{"formula": "Bi6Cr2O15", "sg": "Ccc2, orthorhombic", "xc": "r²SCAN", "electron density-of-states effective mass [m_0]": 3.6, "electron effective density of states (Nc) at room temperature [per cm³]": 1.7e+20, "E_CB2 − E_CB1 [eV]": 0.05, "mh* [m_0]": 12, "density of states effective mass of holes [m_0]": 8.5, "valence-band effective DOS at room temperature [per cm³]": 6.2e+20}